Mg3Y3PdAuCu (P3)
functional: SCAN+rVV10
average DOS within approximately ±0.4 eV of the Fermi level: 0.732 states/eV per atom

Ca2MgPd4Sb3 (P-4m2)
functional: hybrid DFT (HSE06)
average DOS within approximately ±0.4 eV of the Fermi level: 0.356 states/eV per atom

Rh5Zn4Si (P4/mmm), (101)-oriented surface, 11.6 Å thick
functional: optB86b-vdW
average DOS within approximately ±0.2 eV of the Fermi level: 0.572 states/eV per atom

Rb4IrO4 (I4/m), (100)-oriented surface, 16.3 Å thick
functional: DFT (r2SCAN)
remark: not the ground state
γ_surf: 0.5 J/m²

IrNiAg5 (Cm)
functional: vdW-DF-C09
remark: doubtful: it includes the strain energy of another functional's geometry
E_form: 0.3 eV/atom

Ba3IrO6 (C2/m), (010)-oriented surface, 9.0 Å thick
functional: hybrid DFT (HSE06)
remark: not the ground state; doubtful: the cells may differ in a second way, such as a distortion that only some of them made, so their differences needn't come from the stated change
E_vac − E_VBM: 5.0 eV

Sc3InAl2N6 (C2/m)
functional: hybrid DFT (HSE06)
calculated maximum gap around the Fermi energy: 2.436 eV
calculated energy separation between the highest filled and lowest empty states: 2.436 eV

RuPdAs (F-43m), (110)-oriented surface, 8.1 Å thick
functional: DFT (r2SCAN)
γ_surf: 1.5 J/m²

U2Co2In (P4/mbm)
functional: hybrid DFT (HSE06)
average DOS within approximately ±0.4 eV of the Fermi level: 0.855 states/eV per atom

LiAlSi2O6 (C222), neutral Al interstitial, 40-atom cell, from the pure elements
functional: r2SCAN+D3(BJ)-ATM
defect formation enthalpy ΔHf: 4.1 eV

ordered Ge0.7Si0.3 (Cm), Al(Si) center (site 1 of 3), 1 out of 9
functional: hybrid DFT (HSE06)
calculated maximum gap around the Fermi energy: 0.887 eV
calculated energy separation between the highest filled and lowest empty states: 0.000 eV

MgNbPt2 (P4/mmm), (110) surface, 8.1 Å film
functional: DFT (r2SCAN)
average DOS within approximately ±0.2 eV of the Fermi level: 0.708 states/eV per atom